{"formula": "initially bare monoclinic HfO2(-111), then modified (O replaced by 2 F: 0.8 per nm²)", "case": "recoil ejection of HfF from the surface, kick along the outward normal to the group HfF as a whole with ligands that it shared with its neighbours, which has 5 Hf-O, 1 Hf-F and 1 F-Hf bonds to the surface and whose Hf lies 1.23 Å below the highest atom, 1.31 nm² cell at 0 K", "xc": "r2SCAN", "mean length of its Hf-O bonds to the surface (before the kick) [Å]": 2.11, "length of its Hf-F bond to the surface (before the kick) [Å]": 2.78, "length of its F-Hf bond to the surface (before the kick) [Å]": 2.13, "Hf-F bond length within the group (before the kick) [Å]": 2.14, "total Bader charge of the group (before the kick) [e]": 1.91, "Bader charge of the kicked Hf (before the kick) [e]": 2.67}